First-principles data

With PBEsol, we obtain for TaVAsP in Imm2 a bulk modulus B of 190 GPa.

Calculations on MgCdZnO3 in P-3m1 with r²SCAN yield an ε(0) of 17.

Calculations on Al4NPAs2 in P-42m (+2% biaxial strain in the (001) plane) with PET-MAD-S 1.6 (machine-learned potential) yield a mean atomic volume of 19 A^3/atom.

Calculations on Ni2HfGe2 in I4/mmm with HSE06 yield a computed band gap of 0.0 eV.

Calculations on KAlC2O6 in R-3 with LDA yield a formation energy of -2.3 eV atom⁻¹.

Calculations on Co3Pt3Ni2 in Fmmm with N12 yield a near-Fermi-level density of states (DOS, window half-width ≈ 0.4 eV) of 1.283 states/eV per atom, a spin polarization ratio near the Fermi energy of -59.51 % and a maximum local spin moment of 1.833 μ_B.

With r²SCAN+SOC, we obtain for ReRh2 in Cmcm (+2% biaxial strain in the (010) plane) a mean atomic volume of 14 A^3/atom.

Calculations on CoPt4Ni in P4/mmm (+0.75% uniaxial strain along [100]) with HISS yield a computed band gap of 0.0 eV.

With r²SCAN, we obtain for Ba2P2O7 in C2/m (on the lattice of Sr2P2O7) a mean nearest-neighbor separation of 1.720 angstrom and a mean distance d_avg of the 6 nearest atoms from the Ba site of 2.630 angstrom.

With MACE-MPA-0 (machine-learned potential), we obtain for Nb3PtN in Pmmm (remark: without LO-TO splitting) a highest phonon wavenumber at q = 0 (without LO–TO splitting) of 471 cm-1.

With rSCAN, we obtain for MoPt in P4/nmm a near-Fermi-level density of states (DOS, window half-width ≈ 0.2 eV) of 0.592 states/eV per atom and an average Fermi velocity of 5.636 10⁵ m/s.

Calculations on BaRh2Sb2 in I4/mmm with PBEsol yield a formation energy of -0.7 eV atom⁻¹.